First-principles data

Compound	Case	Functional	Remark	Arrhenius activation energy for reaction from the adsorbed state (250 °C) [eV]	log10(k/s⁻¹) from the adsorbed state at 250 °C	log10 of the backward rate constant (s⁻¹) at 250 °C	log10 of the reaction probability per impingement at T = 250 °C
a-HfO$_2$ slab with 6.7 surface OH per nm²	reaction CoCp(CO)2 → Co(C5H5)(CO)* + CO (CoCp(CO)2 = dicarbonyl(cyclopentadienyl)cobalt), 1.19 nm² cell, gas at 10 Pa	transition-state theory on optB88-vdW//r2SCAN+rVV10	r2SCAN+rVV10 missed its lab check on sticking probabilities; a higher saddle may lie on the way; one patch of a glass that a learned potential made; other bonds change too; the saddle may be that of another motion	1.56	-1.9	7.9	-10.9